We ran DFT-PBE on orthorhombic ordered Pt₂Ge₀.₅Si₀.₅ (Pmmn, orthorhombic) (cell parameters taken from Ni₄GeSi) and found that its DOS within ~0.4 eV of E_F is 0.363 states/eV per atom.
We ran DFT-r2SCAN on Fe3CoNi8 (P2/m) and found that its DOS within ~0.4 eV of E_F is 0.525 states/eV per atom, its spin polarization near E_F is -47.69 % and its largest single-site spin moment (m_max) is 3.088 Bohr magnetons.
When rhombohedral Au2 In3 Sn1 (R3̄m, rhombohedral) (ordered R3̄m structure with 50% unlike-atom pairs) is calculated with DFT-PBEsol, the DOS within ~0.4 eV of E_F is 0.330 states/eV per atom and the total energy with respect to the R3m-ordered phase is -0.540 meV atom⁻¹.
When Cu2Ga2HfSnO8 (Imm2) is calculated with DFT-r2SCAN, the DOS within ~0.4 eV of E_F is 0.228 states/eV per atom, the spin polarization near E_F is -65.60 % and the largest single-site spin moment (m_max) is 0.195 Bohr magnetons.
We ran DFT-r2SCAN on hexagonal C6 Mo1 Nb1 W4 (P6̄m2, hexagonal) (-3% (0001) biaxial strain) and found that its DOS within ~0.4 eV of E_F is 0.240 states/eV per atom.
We ran DFT-PBE on Mo₅B₂Si (T2) (pressure: 5 GPa) and found that its DOS within ~0.4 eV of E_F is 0.596 states/eV per atom.
We ran DFT-PBE on Li6In5Ga (P3m1) and found that its DOS within ~0.4 eV of E_F is 0.192 states/eV per atom.
When hexagonal Al1 C2 Mo3 (P6₃/mmc, hexagonal) (+1.2% (0001) biaxial strain) is calculated with AM05, the DOS within ~0.4 eV of E_F is 0.726 states/eV per atom.
We ran DFT-PBE on Li2Fe2PAs (P4mm) (no spin) and found that its DOS within ~0.4 eV of E_F is 0.555 states/eV per atom and its energy difference E − E(FM start) is 0.51 meV per Fe atom.
We ran LAK on Ti6CN5 (P2/m) (+3% uniaxial strain along [010]) (remark: doubtful: the average over energy may be far from the value at the Fermi level itself, and can even change the other way) and found that its DOS within ~0.4 eV of E_F is 0.387 states/eV per atom.
We ran DFT (LDA) on Suzuki-type Li₆CoCl₈ (-0.8% (111) biaxial strain) (remark: doubtful: the average over energy may be far from the value at the Fermi level itself, and can even change the other way) and found that its DOS within ~0.4 eV of E_F is 0.271 states/eV per atom and its spin polarization near E_F is -85.88 %.
We ran WC on cubic Hg1 Se2 (Pa3̄, cubic) and found that its DOS within ~0.4 eV of E_F is 0.174 states/eV per atom.
When orthorhombic N6 Ti3 V1 W2 (Amm2, orthorhombic) (pressure: 6 GPa) is calculated with MS2, the DOS within ~0.4 eV of E_F is 0.367 states/eV per atom.
We ran DFT-PBEsol on PdSe (P42/m) (+2% uniaxial strain along [100]) and found that its DOS within ~0.4 eV of E_F is 0.223 states/eV per atom, its E_strain is 1.609 meV atom⁻¹ and its uniaxial stress (tension positive) is 1.363 GPa.
We ran DFT-PBEsol on Ti7CoSi8 (Pm) and found that its DOS within ~0.4 eV of E_F is 0.580 states/eV per atom.
When trigonal Mo3 N6 Nb1 Ti2 (P3m1, trigonal) (pressure: 7.5 GPa) is calculated with DFT-r2SCAN, the DOS within ~0.4 eV of E_F is 0.484 states/eV per atom.
When hexagonal N3 Nb2 V1 (P6̄m2, hexagonal) ((0001) biaxial strain, ε_∥ = +3.6%, ε_⊥ = 0) is calculated with DFT-r2SCAN, the DOS within ~0.4 eV of E_F is 0.222 states/eV per atom, the E_strain is 59.86 meV atom⁻¹ and the half-trace of the in-plane stress tensor (compression negative) is 24.53 GPa.
We ran optB88-vdW on trigonal Ge1 Pt1 S2 Se2 (P3m1, trigonal) (-3% (0001) biaxial strain) (remark: doubtful: the average over energy may be far from the value at the Fermi level itself, and can even change the other way) and found that its DOS within ~0.4 eV of E_F is 0.172 states/eV per atom.
We ran DFT-PBEsol on orthorhombic Fe1 W1 (Cmmm, orthorhombic) (-2.4% (001) biaxial strain) and found that its DOS within ~0.4 eV of E_F is 0.797 states/eV per atom, its largest single-site spin moment (m_max) is 1.900 Bohr magnetons, its E_strain is 27.30 meV atom⁻¹ and its half-trace of the in-plane stress tensor (compression negative) is -14.29 GPa.
When orthorhombic O4 V1 W1 (Cmmm, orthorhombic) ((010)-layered antiferromagnetic order) is calculated with DFT-PBE, the DOS within ~0.4 eV of E_F is 0.544 states/eV per atom, the largest single-site spin moment (m_max) is 1.567 Bohr magnetons and the relative energy vs. FM start is 33.26 meV per V atom.
When Ti3Mo3Al2C4 (P-3m1) (at 12 GPa) is calculated with DFT-PBE (remark: doubtful: the average over energy may be far from the value at the Fermi level itself, and can even change the other way), the DOS within ~0.4 eV of E_F is 0.431 states/eV per atom.
When LiBa3Ru2O9 (P63/mmc) is calculated with DFT-PBE (remark: not the ground state; doubtful), the DOS within ~0.4 eV of E_F is 0.374 states/eV per atom and the largest single-site spin moment (m_max) is 1.127 Bohr magnetons.
We ran rev-vdW-DF2 on cubic La1 P12 Ru4 (Im3̄, cubic) (-0.5% uniaxial strain parallel to [001]) and found that its DOS within ~0.4 eV of E_F is 0.204 states/eV per atom.
We ran SCAN on orthorhombic ordered Zr₀.₅Ti₀.₅Ge (Pmmn, orthorhombic) and found that its DOS within ~0.4 eV of E_F is 0.415 states/eV per atom.
We ran DFT-PBEsol on monoclinic Bi1 Nb1 O10 Ta2 (Pm, monoclinic) (remark: doubtful) and found that its DOS within ~0.4 eV of E_F is 0.151 states/eV per atom.
We ran AM05 on Cu3Au-type ZnPt₃ and found that its DOS within ~0.4 eV of E_F is 0.755 states/eV per atom.
We ran DFT-r2SCAN on Ba3TaHf2O9 (P4/mmm) (remark: doubtful) and found that its DOS within ~0.4 eV of E_F is 0.148 states/eV per atom.
We ran DFT-r2SCAN on monoclinic Hf1 N7 Ti6 (C2/m, monoclinic) (under uniaxial strain of -2.4% in the [001] direction, other dimensions fixed) and found that its DOS within ~0.4 eV of E_F is 0.383 states/eV per atom, its E_strain is 9.615 meV atom⁻¹ and its uniaxial stress (tension positive) is -12.74 GPa.
We ran DFT-PBEsol on monoclinic C7 Si5 (Cm, monoclinic) (-1% (010) biaxial strain) and found that its DOS within ~0.4 eV of E_F is 0.092 states/eV per atom, its E_strain is 2.895 meV atom⁻¹ and its half-trace of the in-plane stress tensor (compression negative) is -4.623 GPa.
When Ti2C (Fd-3m) (+1% biaxial strain in the (001) plane) is calculated with DFT-PBE, the DOS within ~0.4 eV of E_F is 0.532 states/eV per atom.
We ran r2SCAN+rVV10 on orthorhombic Au1 Cu3 O8 (Amm2, orthorhombic) (pressure: 8 GPa) and found that its DOS within ~0.4 eV of E_F is 0.549 states/eV per atom.
When monoclinic S7 Ta1 Te1 W3 (Cm, monoclinic) is calculated with vdW-DF-cx, the DOS within ~0.4 eV of E_F is 0.253 states/eV per atom.